Computed values

tetragonal NaYGe2O6 (P4/mmm, no. 123)
functional: PBEsol
ρ: 5.646 g/cm³
avg. NN distance rNN: 2.004 Å
a: 3.716 Å
cell parameter along the c axis: 7.521 Å
average Ge-site bond length (6 nearest neighbors): 1.877 Å

Ta2O5 (Pbam)
functional: PBE
ρ: 5.844 g/cm³
avg. NN distance rNN: 1.874 Å
a: 5.769 Å
b: 12.05 Å
cell parameter along the c axis: 3.613 Å
shortest distance between tantalum and a neighbouring atom: 1.828 Å
measured: Ta2O5 (phase not stated): density = 8.02 g/cm³